First-principles data

hexagonal chromium disilicide by LC-ωPBE -> calculated VBM–CBM gap 5.9 eV; vs expt.: band gap = 0.35 eV (C40, thermal gap, resistivity and Hall effect)
TiVFeCo in F-43m, -1.6% biaxial strain in the (001) plane by MACE-MPA-0 (machine-learned potential) -> atomic volume 12 Å³/atom